Q: What does r²SCAN give for La₂TiAu₄O₂ [Ccce, #68]?
A: The volume is 20.1 A^3/atom.

Task: estimate the r²SCAN result for NbGe [P2₁3, #198].
Answer: volume 16.9 A^3/atom

Task: estimate the r²SCAN result for AuGeNbO₅ [P-1, #2].
Answer: formation energy -1.83 eV atom⁻¹

Q: What does r²SCAN give for CoInSn₂ [Cmcm, #63] (nonmagnetic calculation)?
A: The volume is 21.2 A^3/atom.

Q: What does HSE give for Fe₄GeO₈ [R3m, #160]?
A: The theoretical minimum direct band gap is 2.52 eV.

Task: estimate the r²SCAN result for Zr₅O₃ [Cm, #8].
Answer: formation energy -2.20 eV atom⁻¹

Task: estimate the rev-vdW-DF2 result for GaSnSe₂ [P3m1, #156].
Answer: formation energy -0.45 eV atom⁻¹

Q: What does r²SCAN give for Ba₂HfNbTe₆ [P2₁/c, #14] (remark: the magnetic order is undecided)?
A: The magnetization M is 0.10 μB per atom.